* bare Si(100), with buckled dimers (p(2×2)) versus methylated amorphous SiO2 (a model of SiOCH), with 2.8 Si-CH3 and 1.4 OH per nm², initial uptake of SnCl4 with no inhibitor, precursor at 10 Pa: transition-state theory on optB88-vdW//r2SCAN+rVV10 (no better than guessing on published processes) (remark: r2SCAN+rVV10 missed its lab check on sticking probabilities; first steps on ideal surfaces, not a film's selectivity; one patch of a glass that a learned potential made; the slab may have a lower form; this approach missed its lab check on selectivity; uptake on bare Si may be too high) log10 R_uptake(bare Si) − log10 R_uptake(SiOCH) at 250 °C 5.1, log10 R_uptake(bare Si) − log10 R_uptake(SiOCH) at 400 °C 4.9, log10 R_uptake(bare Si) − log10 R_uptake(SiOCH) at 550 °C 4.7